Computed values

r2SCAN run on P→Al substitution (P in place of Al) at the Σ3 (112)[1-10] symmetric tilt GB in CsCl-structure NiAl, substituting for Al 3.6 Å from the boundary plane, one solute atom per 0.80 nm² (remark: not checked against measurements) finished: segregation energy E_seg (zero: solute substituting in bulk NiAl, negative: bound) = -0.05 eV